DFT results

Task: estimate the RPBE result for the complex stacking fault on (1 1 1) with displacement vector 1/6[1 1 -2] in L12 Al3Lu (remark: not checked against measurements).
Answer: stacking fault energy 0.463 J/m²

Q: What does PBEsol give for the extrinsic stacking fault on (1 1 1) with displacement vector 1/6[1 1 -2] on each of two planes in fcc Ir (remark: not checked against measurements)?
A: The stacking fault energy is 0.366 J/m².

Task: estimate the RPBE result for the superlattice intrinsic stacking fault on (1 1 1) with displacement vector 1/3[-1 -1 2] in L12 Al3Li (remark: not checked against measurements).
Answer: stacking fault energy 0.104 J/m²

Q: What does RPBE give for the complex stacking fault on (1 1 1) with displacement vector 1/6[1 1 -2] in L12 Al3Sc (remark: not checked against measurements)?
A: The stacking fault energy is 0.454 J/m².

Task: estimate the RPBE result for the extrinsic stacking fault on (1 1 1) with displacement vector 1/6[1 1 -2] on each of two planes in fcc Rh (remark: not checked against measurements).
Answer: stacking fault energy 0.186 J/m²

Q: What does r2SCAN give for the intrinsic stacking fault on (1 1 1) with displacement vector 1/6[1 1 -2] in fcc Au (remark: not checked against measurements)?
A: The stacking fault energy is 0.032 J/m².